| Formula | Space group | Theory | Result |
|---|---|---|---|
| Mn2CuZn9 | P-1 | r2SCAN | magnetic moment 0.00 μB per atom |
| TiIrCuGa | F4̄3m | r2SCAN | nearest neighbours (Ir–Ga) 2.63 Å; nearest neighbours (Ti–Cu) 2.63 Å; nearest neighbours (Ti–Ir) 2.63 Å |
| Sc2ZrZn2 | Cmcm | r2SCAN | mean Bader basin volume (Sc) 13.5 Å³; mean Bader basin volume (Zr) 22.4 Å³; mean Bader basin volume (Zn) 24.0 Å³ |
| Ca₃GeSi₂O₉ | P1̄ | r2SCAN | electrons per atom (filled shells, Ge 4s) 0.6; band centre from the valence band top (filled shells, Ge 4s) -7.51 eV; electrons per atom (filled shells, Ge 4p) 1.0; band centre from the valence band top (filled shells, Ge 4p) -3.68 eV; electrons per atom (filled shells, Si 3p) 0.9; band centre from the valence band top (filled shells, Si 3p) -3.66 eV |
| La₅Sb₃ | P6₃/mcm | r²SCAN+rVV10 | states at the Fermi level per eV per atom of its element (La 5d) 1.07; states at the Fermi level per eV per atom of its element (La 4f) 0.089; states at the Fermi level per eV per atom of its element (Sb 5s) 0.006; states at the Fermi level per eV per atom of its element (Sb 5p) 0.081 |
| La3Al2Ge2 | C2/m | r2SCAN | interband ε2 (0.5 eV) 39; interband ε2 (0.75 eV) 30; interband ε2 (1 eV) 21; interband ε2 (1.25 eV) 18; interband ε2 (1.5 eV) 19; interband ε2 (2 eV) 19 |
| NaAg₂SbBr₈ | P2/m | r²SCAN+rVV10 | resistivity times mean free path along worst axis 84.3 ×10⁻¹⁶ Ω m²; spin polarisation of current -14 % |
| Ca₅Sb₂ | C2/c | r²SCAN+rVV10 | mean Bader basin volume (Ca) 23.8 Å³; mean Bader basin volume (Sb) 58.0 Å³ |